When NO on Al/Rh-terminated RhAl(110) is calculated with detailed balance with unit sticking on r2SCAN+rVV10//rev-vdW-DF2 (remark: the same calculation in rev-vdW-DF2 missed its lab check on binding energies), the log10 k_des (s⁻¹) at 200 °C is -0.7, the log10 k_des (s⁻¹) at 300 °C is 2.2 and the log10 k_des (s⁻¹) at 400 °C is 4.3.
When a Zn atom (neighbours O at 1.85, 1.85 and 2.11 Å; H at 1.82 Å; nearest metal Zn at 2.92 Å; 1.82 Å from the defect) at interstitial H (charge 0; as H on metal; nearest metals Zn at 1.8 Å, Zn at 1.8 Å, Zn at 2.8 Å, Ga at 3.1 Å and Ga at 3.1 Å) in underdense amorphous InGaZnO4 of density 5.53 g/cm³ is calculated with LAK on r2SCAN geometries (remark: a learned potential made the glass; the structure isn't a minimum in HSE06; the isotropic part lacks core polarization; this form is never the stable one in HSE06), the contact hyperfine coupling to the Zn-67 nucleus is -32.0 MHz, the principal ⁶⁷Zn hyperfine coupling constant of smallest magnitude is -16.2 MHz, the zinc-67 principal hyperfine parameter A of intermediate magnitude is -32.8 MHz and the principal ⁶⁷Zn hyperfine coupling constant of largest magnitude is -47.1 MHz.
When MoSi2-type Au2Al (space group I4/mmm) (r2SCAN structure) is calculated with LAK (remark: the lattice has imaginary phonons at 295 K in one or more functionals), the ballistic-limit conductance per cross-sectional area, current crossing the (001) plane is 0.585 ×10¹⁵ S/m², the ballistic-limit conductance per cross-sectional area, current crossing the (100) plane is 0.724 ×10¹⁵ S/m², the ballistic-limit conductance per cross-sectional area, current crossing the (110) plane is 0.726 ×10¹⁵ S/m², the ballistic-limit conductance per cross-sectional area, current crossing the (101) plane is 0.703 ×10¹⁵ S/m² and the ballistic-limit conductance per cross-sectional area, current crossing the (111) plane is 0.717 ×10¹⁵ S/m².
When atomic S adsorbed on clean W(110) (coverage 0.88 per nm²) is calculated with rev-vdW-DF2, the shortest bond from adsorbate S to surface W is 2.40 Å.
When atomic O adsorbed on hydroxylated monoclinic HfO2(-111), with 2.3 terminal OH, 2.3 bridging OH and 2.3 H2O per nm² (coverage 0.76 per nm²) is calculated with RPBE-D3//r2SCAN+rVV10 (remark: not checked against measurements), the electronic adsorption energy ΔE_ads, exothermic negative is -2.22 eV and the adsorption energy E_ads, with ½ E(O2) as the adsorbate reference is 0.68 eV.
When a C atom (in C5H9N2, which has no bond to the surface; bonded to 3 H and N; one of 2 alike) of reacted 1,3-dimethylimidazol-2-ylidene (turned into C5H9N2 (with H from the slab, with no bond to the surface)) on α-cristobalite SiO2(101) with 4.9 single silanols per nm² (coverage 0.61 per nm²) is calculated with PBEsol ΔSCF on r2SCAN+rVV10 geometries (remark: its lab check passed, but had no case like this; other products may be lower), the BE(C 1s) relative to E_vac of the surface prior to adsorption (single-line experimental calibration) is 292.35 eV.
We ran DFT-LDA on wurtzite GaN containing 2.08 at.% boron relative to total cations (stress-free, one quasi-random Ga47BN48 cell) (remark: not checked against measurements) and found that its piezoelectrically stiffened longitudinal sound velocity along the c axis is 8.19 km/s.
When Rh-site W at the (111) ISF in Rh (rhodium) (space group Fm-3m) is calculated with PBEsol on r2SCAN geometries (remark: not checked against measurements), the segregation energy at the site closest to the fault plane (negative = bound) is -0.157 eV.
When thermal ALD of Ru on Ru(0001) from Ru(PhEt)(chd), then CH3CH2I, then H2 (doses: 10 Pa for 2 s then 100 Pa for 10 s then 100 Pa for 10 s, with 5 s purges, PhEt: ethylbenzene, chd: 1,3-cyclohexadiene) is calculated with a mean-field microkinetic model on optB88-vdW//rev-vdW-DF2 (worse than guessing on published processes) (remark: this model missed its lab check; the model has no sink for the precursor's carbon, so any that stays limits growth; no growth of Ru, with solid C favoured; that may be false, as this functional puts deposition too far uphill), the net Ru gain per ALD cycle at a substrate temperature of 100 °C is 0.016 atoms/nm².
When an O atom (bonded to 3 Ga at 1.85 to 2.02 Å) in amorphous InGaO_x (In/Ga = 1/5) (defect-free, quenched sample 2) is calculated with LAK on r2SCAN geometries (remark: such values missed their lab check; a learned potential made the glass), the C_Q (e²qQ/h) of ¹⁷O is 5.21 MHz.
When the (0001) intrinsic stacking fault with ...ABABCBCB... stacking in Hf (hafnium) (space group P6_3/mmc) (under 3% compressive strain along the plane's normal, counting the work against that constant stress) is calculated with r2SCAN meta-GGA (remark: rough), the normal displacement across the fault (positive for expansion) is 0.05 Å.
We ran HSE06 on r2SCAN geometries on an O atom (bonded to 2 In and 2 Zn at 1.93 to 2.24 Å) in amorphous In-Ga-Zn oxide (In:Ga:Zn = 1:1:2) (defect-free, quenched sample 5) (remark: such values missed their lab check; a learned potential made the glass) and found that its C_Q (e²qQ/h) of ¹⁷O is 2.37 MHz.